First-principles data

ordered Hf$_{0.5}$Zr$_{0.5}$O$_{2}$ [P2$_{1}$, no. 4], substitutional Sb on the Hf site, chemically ordered alloy, elemental reservoirs (Δμ$_{i}$ = 0 for all species) by r2SCAN with HSE06 band edges (remark: not checked against measurements) => E$_{form}$ (E$_{F}$ at midgap) 7.59 eV, favored charge state for the Fermi level at the gap center 1 e
c-BN, Ti interstitial, Δμ$_{i}$ = 0 for all elements, relative to the elemental phases by HSE06 (remark: a lower state may be missing; a hybrid suits this metal reservoir poorly; not checked against measurements) => E$_{form}$ (E$_{F}$ at midgap) 15.20 eV, favored charge state for the Fermi level at the gap center 2 e, formation energy in the +4 charge state with the Fermi level at the valence band maximum 7.33 eV, formation energy in the +3 charge state with the Fermi level at the valence band maximum 7.95 eV, formation energy in the +2 charge state with the Fermi level at the valence band maximum 9.41 eV, formation energy in the +1 charge state with the Fermi level at the valence band maximum 12.37 eV
Al$_{3}$N$_{4}$Y [Cm, no. 8], substitutional La on the Al site, atomically ordered alloy, substitution at the 2a Wyckoff site, 4 neighbouring N atoms, average site–N distance 1.96 Å, atoms exchanged with the pure elements by HSE06 (remark: a hybrid suits this metal reservoir poorly; not checked against measurements) => E$_{form}$ (E$_{F}$ at midgap) 0.52 eV, favored charge state for the Fermi level at the gap center 0.00 e, formation energy in the 0 charge state with the Fermi level at the valence band maximum 0.52 eV
zinc blende Ge$_{0.5}$Si$_{0.5}$, substitutional Be on the Ge site, Δμ$_{i}$ = 0 for all elements, relative to the elemental phases by rev-vdW-DF2 with HSE06 band edges (remark: not checked against measurements) => E$_{form}$ (E$_{F}$ at midgap) 0.95 eV, favored charge state for the Fermi level at the gap center -2 e
monoclinic ZrO2 [P21/c], Ta on Zr's site, with the pure elements as reservoirs by r2SCAN with HSE06 band edges (remark: not checked against measurements) => E$_{form}$ (E$_{F}$ at midgap) 1.26 eV, favored charge state for the Fermi level at the gap center 1 e
2H-WSe2 [P63/mmc], Ge on Se's site, with the pure elements as reservoirs by r2SCAN+rVV10 with HSE06 band edges (remark: not checked against measurements) => E$_{form}$ (E$_{F}$ at midgap) 2.88 eV, favored charge state for the Fermi level at the gap center -1 e
zinc blende CSi, substitutional Re on the Si site, Δμ$_{i}$ = 0 for all elements, relative to the elemental phases by r2SCAN with HSE06 band edges (remark: not checked against measurements) => E$_{form}$ (E$_{F}$ at midgap) 3.87 eV, favored charge state for the Fermi level at the gap center 1 e
ZnInGaO4 [R3m], P on In's site, with the pure elements as reservoirs by r2SCAN with HSE06 band edges (remark: not checked against measurements) => E$_{form}$ (E$_{F}$ at midgap) -0.22 eV, favored charge state for the Fermi level at the gap center 2 e
tungstenite (S$_{2}$W) [P6$_{3}$/mmc, no. 194], Na interstitial, Δμ$_{i}$ = 0 for all elements, relative to the elemental phases by rev-vdW-DF2 with HSE06 band edges (remark: a lower state may be missing; not checked against measurements) => E$_{form}$ (E$_{F}$ at midgap) 0.05 eV, favored charge state for the Fermi level at the gap center 1 e